DFT results

Crystal  Case  Theory  Remark  Nuclear quadrupole coupling constant C_Q of ¹⁷O [MHz]
amorphous InGaZnO4  O atom (bonded to 3 Ga and 1 Zn; 3.23 Å from the defect) at interstitial H (charge -1; as a hydroxyl; nearest metals Ga at 2.5 Å, Zn at 2.7 Å, In at 3.0 Å, In at 3.2 Å and Zn at 3.6 Å)  LAK on r2SCAN geometries  such values missed their lab check; a learned potential made the glass; metals trap two of the electrons, and in HSE06 such forms are almost never as stable as charge +1; includes a lasting rearrangement of the glass  2.21